First-principles data

Task: estimate the r2SCAN result for Au1 In1 Nb9 in I4mm.
Answer: magnetization M 0.00 μB per atom

Q: What does r2SCAN give for Hf1 N4 Zr2 in Fd-3m?
A: The magnetization M is 0.00 μB per atom.

Task: estimate the revTPSS result for B6 Co20 Os2 Zn1 in Fm-3m (remark: the magnetic order is undecided).
Answer: magnetization M 0.62 μB per atom

Task: estimate the r2SCAN result for H2 Ni1 Pb1 Pr1 in P63/mmc (remark: 4f moments left out).
Answer: magnetization M 0.00 μB per atom

Task: estimate the r2SCAN result for O15 Y2 Zr6 in Amm2.
Answer: magnetization M 0.00 μB per atom

Task: estimate the r2SCAN result for Ba3Bi2O6 in I4/mmm.
Answer: magnetization M 0.00 μB per atom

Q: What does HSEsol give for Ge1 Sn1 Te2 in R3m?
A: The magnetization M is 0.00 μB per atom.

Task: estimate the r2SCAN+U result for Bi1 Fe1 O6 Pb1 Ti1 in Pc.
Answer: magnetization M 0.00 μB per atom

Q: What does r2SCAN+rVV10 give for Bi7Te in R-3m?
A: The magnetization M is 0.00 μB per atom.

Task: estimate the r2SCAN result for Cu2 Se4 Ti1 Zn1 in I-42m.
Answer: magnetization M 0.00 μB per atom

Q: What does r2SCAN give for Sc3TaN4 in Pm-3m?
A: The magnetization M is 0.00 μB per atom.

Task: estimate the r2SCAN result for Cs3 K1 O4 Sn1 in Cc.
Answer: magnetization M 0.00 μB per atom

Q: What does r2SCAN+rVV10 give for CdBe4Te5 in P-4m2?
A: The magnetization M is 0.00 μB per atom.

Task: estimate the r2SCAN result for C4 Hg1 Si4 in P3m1.
Answer: magnetization M 0.00 μB per atom

Q: What does r2SCAN+rVV10 give for Ni2 S3 Te1 in P4332?
A: The magnetization M is 0.00 μB per atom.

Q: What does r2SCAN+rVV10 give for Y3InSe6 in Cmc21?
A: The magnetization M is 0.00 μB per atom.

Q: What does rev-vdW-DF2 give for antimony(III) telluride in C2/m?
A: The magnetization M is 0.00 μB per atom.

Q: What does r2SCAN give for Hf1 Ir2 Mg1 in Fm-3m?
A: The magnetization M is 0.00 μB per atom.

Q: What does r2SCAN give for Al1 Bi1 O6 Te1 in P-6c2?
A: The magnetization M is 0.00 μB per atom.

Task: estimate the r2SCAN result for Ru1 Si1 Tc1 in Pnma.
Answer: magnetization M 0.00 μB per atom

Q: What does r2SCAN give for B8 Hf1 Ir6 Ta1 in P-6?
A: The magnetization M is 0.00 μB per atom.

Q: What does r2SCAN give for Ge9 Si1 in I-4?
A: The magnetization M is 0.00 μB per atom.

Q: What does OFR2 give for Co3 Ir1 in P63/mmc?
A: The magnetization M is 1.24 μB per atom.

Q: What does r2SCAN give for C2 Li1 N7 Na4 in I4/mmm?
A: The magnetization M is 0.00 μB per atom.